Computed values

trigonal In3Al2GaAs3Sb3 [#157] by PBEsol → formation energy from the elements -0.1 eV per atom
monoclinic ordered Si0.75Ge0.25O2 [#5] by MACE-MPA-0+D3(BJ) (machine-learned potential) → formation energy from the elements -2.7 eV per atom
orthorhombic indium orthotantalate (InTaO4) [#36] by MACE-MPA-0 (machine-learned potential) (remark: doubtful: it relaxed to a cell whose proportions differ from the given one's by over 8%) → formation energy from the elements -2.4 eV per atom
SnGeO4 [Pc] by MACE-MPA-0 (machine-learned potential) → formation energy from the elements -1.6 eV per atom
tetragonal TaVC2 [#123] by PBEsol (remark: doubtful: it includes the strain energy of another functional's geometry) → formation energy from the elements -0.6 eV per atom
monoclinic ordered Sc0.5In0.5N [#8] by SevenNet-0 (machine-learned potential) → formation energy from the elements -0.8 eV per atom
CdCl2-type cadmium dibromide by r²SCAN+D3(BJ) → formation energy from the elements -1.2 eV per atom [lab value: formation enthalpy = -314.3 kJ/mol (C19, 298 K)]
orthorhombic Ru3Ir5 [#38] by SevenNet-0 (machine-learned potential) → formation energy from the elements 0.0 eV per atom
tetragonal SmPtSi3 [#107] by PET-OMat-S (machine-learned potential) → formation energy from the elements -0.8 eV per atom
trigonal Cd3HgSTe3 [#156] by SevenNet-0 (machine-learned potential) → formation energy from the elements -0.4 eV per atom
monoclinic lanthanum scandium oxide (LaScO3) [#11] by r2SCAN (remark: doubtful: it includes the strain energy of another functional's geometry) → formation energy from the elements -3.8 eV per atom
monoclinic In2Ga2AlAs3P2 [#8] by PBEsol → formation energy from the elements -0.3 eV per atom